CCSD(T)//ωB97X-D3(BJ) predicts that the gas-phase dissociation Co(CO)2(NO)(OH2) → Co(CO)(NO)(OH2) + CO (remark: not checked against measurements; some of this molecule's thresholds have a large triples correction) has a bond dissociation energy at 0 K of 1.28 eV. r²SCAN predicts that a Ga atom (bonded to 4 O; 2.60 Å from the defect) at interstitial H (charge -1; as a hydroxyl; nearest metals Ga at 2.3 Å, Zn at 2.6 Å, Ga at 2.6 Å, In at 2.8 Å and Zn at 2.9 Å) in amorphous phase of In-Ga-Zn-O with 1:4:1 cation stoichiometry (remark: not checked against measurements; a learned potential made the glass; metals trap two of the electrons, and in HSE06 such forms are almost never as stable as charge +1; includes a lasting rearrangement of the glass; without the cell's charged background, about 0.2 eV higher per unit of positive charge; with the core hole its sign may differ) has a ΔE_B(Ga 1s, initial state) with respect to the pristine-film Ga average of 0.19 eV and an initial-state chemical shift of the Ga 1s XPS binding energy from the same atom's defect-free value of 0.02 eV. CCSD(T)//ωB97X-D3(BJ) gives the gas-phase dissociative electron attachment e⁻ + TeMe(NEt2) → Te(NEt2)⁻ + CH3 (remark: not checked against measurements) a thermochemical onset at 0 K of 0.34 eV. CCSD(T)//ωB97X-D3(BJ) predicts that the gas-phase protolysis Ti(CH3O)3F + CH3OH → Ti(CH3O)4 + HF (remark: the same calculation in ωB97M-V missed its lab check on transition metals' reaction enthalpies) has a molar reaction enthalpy Δ_rH at T = 298 K of 39.2 kJ mol⁻¹. r2SCAN ΔSCF on r2SCAN+rVV10 geometries gives an O atom (bonded to H and C, and to Si of the surface; donating an H bond to N) of intact adsorbed EtOH on a-Si3N4 with 4.3 F/nm² and 4.3 NH/nm² (adsorbed at a surface density of 0.86 × 10¹⁴ per cm²) (remark: its lab check passed, but had no case like this; one small patch, and a learned potential made the glass; the surface is metastable, as it has a lower form) an O 1s binding energy (referenced to the vacuum level of the adsorbate-free surface, calibrated to one measured line) of 538.69 eV. ωB97X-D3(BJ) gives the bimolecular gas-phase abstraction step NH2 + Ga(C2H5)3 → NH3 + Ga(C2H4)(C2H5)2 a R_C–H (reacting bond in reactant 1) of 1.10 angstrom, a BO_Mayer(C–H) of the reacting bond in reactant 1 of 0.97, a Hirshfeld charge q_Ga in reactant 1 of 0.50 e and a Hirshfeld partial charge on C at the reaction center of the first reactant of -0.13 e. LAK on r2SCAN geometries gives an O atom (bonded to 3 In and 1 Ga at 1.91 to 2.30 Å) in amorphous In-Ga oxide (In:Ga = 2:1) (defect-free, quenched sample 5) (remark: such values missed their lab check; a learned potential made the glass) a ¹⁷O quadrupole coupling constant (C_Q) of -3.53 MHz. PW6B95-D3(BJ)//ωB97X-D3(BJ) gives the gas-phase reaction HfCpCl3 + B(OH)(OSiH3)2 → Hf(OB(OSiH3)2)Cl3 + CpH (second reactant: a molecular model of boron's hydroxyl; surface modeled: silica) (remark: not checked against measurements; the new group bends back onto the metal, which a surface may not allow) a molar reaction enthalpy Δ_rH at T = 298 K of 24.7 kJ mol⁻¹. r2SCAN+rVV10 gives diamond(111), with one H on each top C atom, after adsorbing 9.1 O per nm² (surface area of 0.88 nm² per cell) (remark: from a provisional projection) a mean O–C bond ICOHP for added O coordinated by 1 C and 1 H atoms of -11.27 eV, an average O–C bond order (ICOBI) for added O coordinated to 1 C and 1 H of 0.93, a mean ICOHP(O–H) for added O with 1 C and 1 H neighbours of -9.10 eV and a mean O–H ICOBI bond order of added O atoms bonded to 1 C and 1 H of 0.70. LAK on r2SCAN geometries gives an O atom (bonded to 4 Zn at 1.94 to 1.98 Å) in non-crystalline Ga-Zn oxide of metal composition Ga:Zn = 1:5 (defect-free, melt-quenched sample 4) (remark: such values missed their lab check; a learned potential made the glass) a ¹⁷O quadrupole coupling constant (C_Q) of -1.79 MHz. r2SCAN+rVV10 predicts that a surface O atom (bonded to Ru, and to W of the adsorbate; 1.0 Å above the adsorbate-free surface's top heavy atom) beside reacted WCl6 (split into Cl4W (on O and Ru) and 2 × Cl (on Ru)) on Ru(0001), with a quarter layer of O in hcp hollows (2×2) (coverage 0.99 per nm²) (remark: other products may be lower) has an oxygen–ruthenium bond length of 2.12 angstrom and a bond length between surface O and adsorbate W of 1.75 angstrom. HSE06 on r2SCAN geometries gives a Ga atom (bonded to 4 O; to 5 O without the defect; 3.66 Å from the defect) at an O vacancy (charge 0; the missing O was bonded to 3 Ga and 1 Zn; nearest metals Ga at 1.4 Å, Ga at 1.8 Å, Zn at 2.6 Å, Ga at 2.8 Å and Ga at 3.5 Å) in non-crystalline Ga-Zn oxide of metal composition Ga:Zn = 5:1 (remark: such values missed their lab check; a learned potential made the glass; includes a lasting rearrangement of the glass) a C_Q (e²qQ/h) of ⁷¹Ga of -23.2 MHz.